Simulation summary

With r2SCAN meta-GGA, we obtain for Al at the Σ3 (112)[1-10] symmetric tilt grain boundary in fcc Ir (substituting on the most compressed Ir site, one solute atom per 0.72 nm²) (remark: this method missed its lab check) an energy of the segregated solute minus that of the solute on a substitutional site in bulk Ir of 0.21 eV.